DFT results

crystal & symmetry & functional & result \\
\hline
Sr2CrNbO6 & I4/m & r2SCAN+rVV10 & formation energy -3.15 eV per atom \\
CoCr5S8 & P-1 & DFT-r2SCAN & maximum local moment m_max 2.68 μB; volume magnetization μ_0M 0.00 T; E(lowest non-FM order) − E(FM) -18 meV per magnetic atom \\
CuSbCl & P-3m1 & r2SCAN+rVV10 & density 5.11 g cm⁻³; signed distance to the hull of all other phases (positive above) 95 meV atom⁻¹; cohesive energy (E_coh) 3.14 eV per atom \\
BaAgF4 & I4/mcm & DFT-r2SCAN & formation energy -2.77 eV per atom \\
manganotapiolite (MnTa2O6) & - & DFT-PBE & calculated min. direct gap 1.22 eV \\
MgFeInS4 & P3m1 & DFT-r2SCAN & density 3.39 g cm⁻³; signed distance to the hull of all other phases (positive above) 63 meV atom⁻¹; cohesive energy (E_coh) 3.83 eV per atom \\
Ti2TcSi6 & C222 & DFT-r2SCAN & V/N 13.5 Å³ per atom \\
TaRu2 & Immm & DFT-r2SCAN & V/N 15.0 Å³ per atom \\
Mn3Fe2Ta2O12 & P1 & DFT-r2SCAN & magnetization M 0.00 μB/atom \\
Bi3RuI2 & C2/m & r2SCAN+rVV10 & V/N 32.3 Å³ per atom \\
Si6P3H11 & P1 & DFT-r2SCAN & magnetization M 0.00 μB/atom \\
WB5 & P-6m2 & DFT-r2SCAN & bulk elastic modulus 289 GPa \\